When Hg2ZnSeTe2 [Imm2] is calculated with PET-OMat-S (machine-learned potential) (remark: without LO-TO splitting), the highest-frequency Γ mode without LO–TO splitting is 169 cm-1.